PBEsol + non-self-consistent spin-orbit coupling on rescaled r2SCAN geometries predicts that a free-standing (100) nanofilm (thickness 0.73 nm) of cubic AlPt (space group No. 198) (thickness: 6 atomic layers, both terminations: Al/Pt, cut 0.92 Å above the next Al/Pt layer, top-face adsorbate: H (ordered, 4.2 atoms/nm²), T: 300 K, current: in-plane <100> axis of higher conductance) (remark: not checked against measurements) has a ballistic conductance per unit width of 2.95 G₀/nm, a ballistic conductance normalised to cross-sectional area of 0.313 ×10¹⁵ S/m², a bulk-normalized ballistic conductance per area of 1.58, a conductivity relative to bulk at the same constant relaxation time of 1.51 and a ballistic conductance normalized to the clean-film value in the same crystallographic direction of 0.700.
r2SCAN on HSE06 geometries gives the complex formed by a Ga atom occupying a Hf lattice site and an Al atom occupying a Hf lattice site (GaHf–AlHf) in HfO4Zr (space group No. 7) (polar orthorhombic phase, Hf and Zr in alternate (001) planes, charge -1, spin 1/2, about C1 symmetry, nucleus: Ga with 4 O at 1.90 to 1.96 Å, part of the defect, 2.76 Å from the atom with the most spin) (remark: this charge is never the stable one; the isotropic part lacks core polarization; in a test radical the isotropic part was over 25% off the all-electron value) a Fermi contact term for ⁶⁹Ga of -14.9 MHz and a ⁶⁹Ga anisotropic hyperfine parameter b (A∥ = a + 2b) of 0.39 MHz.
r2SCAN+rVV10 with HSE06 band edges predicts that a Pt atom occupying a Mg lattice site (PtMg) in tetragonal MgSe2Zn (space group No. 115) (ordered alloy, under the most favorable growth conditions for the defect, Δμ_Pt = -0.2 eV and Δμ_Mg = -2.38 eV relative to the elemental phases) (remark: the defect may not keep this charge in a larger cell; an unsure finite-size correction; not checked against measurements) has an E_f(q = +3, E_F = E_VBM) of 1.47 eV.
HSE06 on r2SCAN geometries gives GaAlAs2:Be (P-4m2, 12.5% of Al sites, [Be] = 1.4×10²¹ cm⁻³) (ordered alloy, periodic dopants in charge state q = 0, undoped lattice parameters from r2SCAN, w/o SOC) (remark: not checked against measurements) a doping-induced valence band edge shift (aligned at the host cores) of 0.157 eV, a spectral weight P_Km(k) of the valence band edge state of 99 %, a Be-projected weight of the valence-band edge of 1.3 %, a doping-induced conduction band edge shift (aligned at the host cores) of 0.061 eV, a Bloch character retained by the conduction band edge of 100 % and an atom-projected weight of Be at the conduction band edge E_C of 0.7 %.
HSE06 at r2SCAN's lattice predicts that interstitial B (B_{i}) in cubic BN (space group No. 216) (charge +1, D2d symmetry, local vibrational mode: the highest of 2, mainly a stretch of B-B) has a wave number within the harmonic approximation of 1726 cm-1.
harmonic transition-state theory on optB88-vdW//rev-vdW-DF2 gives the reaction Ru(CH2CHCH2)2(cod)* → Ru(cyclo[CCH2CH2CHCHCH2CH2CH])(CH2CHCH2)2* + H* on Ru(0001) precovered with 1.9 CH2CHCH2 per nm² (1.59 nm² cell, cod: 1,5-cyclooctadiene) (remark: the same calculation in rev-vdW-DF2 missed its lab check on clean surfaces' barriers; the barrier may be too high, as the path starts above the reactants' lowest state; any barrier to entering the layer is left out; may be too fast, as any rise to the separated fragments isn't counted) a log₁₀ of the reaction probability per gas-surface collision at 300 °C, without blocking by the layer of -3.4.
RPBE//rev-vdW-DF2 predicts that the elementary step ScCl3* → ScCl2* + Cl* on Al3Sc(111) (Al/Sc termination, C2H5 precoverage 5.2 nm⁻²) (periodic surface cell of 1.16 square nanometres) (remark: the saddle has no imaginary mode on a rigid slab; the layer rearranges into a higher form than its reference, and a lower one may exist; getting through the layer probably has a higher barrier; it binds differently on the clean surface) has a transition-state energy relative to that on the clean surface, both referenced to the gas phase of 2.31 eV.
HSE06 gives the complex formed by an interstitial H atom and a C vacancy (H_{i}–V_{C}) in cubic diamond (C) (overall spin moment 2 μB when the defect charge is -1, 1 μB when it is -2) (remark: such values missed their lab check) an emission FWHM at 0 K for electron capture in charge state -1 of 0.24 eV and a 0 K emission peak width (FWHM) for capture of a VBM hole by the -2 charge state of 0.28 eV.